crystal & theory & remark & r_max(Si–H), adsorbate-internal bonds [Å] \\
\hline
SiH3N(CH3)2 adsorbed on the silicon-terminated (021) face of the C49 polymorph of TiSi2 (a axis shortest, b axis longest) & rev-vdW-DF2 & the surface itself rearranges & 1.67 \\